Calculated properties

| compound | symmetry | system | method | result |
|---|---|---|---|---|
| rhombohedral intermetallic NiCu$_8$Ga$_6$ | R-3 | - | DFT (PBEsol) | volume 13.5 Å^3/atom |
| HfPt2Au | P4/mmm | (110) surface, 7.3 Å film | r2SCAN+SOC | vacuum work function 4.85 eV |
| orthorhombic intermetallic TiMoNi$_2$Al$_4$ | Pmm2 | manganese at the molybdenum position, 1 of 4 replaced | HSE06 hybrid DFT | electronic DOS in a window of about ±0.4 eV centered on the Fermi energy 0.339 states/eV per atom; spin polarization P close to the Fermi level 12.55 %; total magnetic moment per cell 7.864 Bohr magnetons; largest on-site spin moment 3.895 Bohr magnetons |
| Sc4Nb6Ge5As | Amm2 | far pair | DFT (PBEsol) | electronic DOS in a window of about ±0.4 eV centered on the Fermi energy 0.546 states/eV per atom; defect–defect interaction energy (negative if attractive) 0.004 eV |
| hexagonal lithium barium phosphide (LiBaP) | P-6m2 | neutral phosphorus vacancy, calculated in a cell of 54 atoms | OFR2 | calculated largest spacing between adjacent energy levels near the Fermi level 0.413 eV; calculated occupied-unoccupied gap 0.000 eV |
| Ba3NiN2O | P4/mmm | - | r2SCAN+rVV10 | largest on-site spin moment 1.075 Bohr magnetons |
| monoclinic hafnium tin sulfide (HfSn$_2$S$_6$) | C2/m | - | HSE06+D3(BJ) | lowest photon energy hν with α ≥ 10 μm⁻¹ 2.850 eV; reflectance at 589 nm 24.63 %; index of refraction at 589 nm 2.970; imaginary part of the refractive index at 589 nm 0.021; index of refraction at 193 nm 3.186; imaginary part of the refractive index at 193 nm 1.685 |
| fcc Ir | Fm-3m | Ag substituting for Ir, 6.25% Ag | r2SCAN+SOC | electronic DOS in a window of about ±0.4 eV centered on the Fermi energy 0.922 states/eV per atom |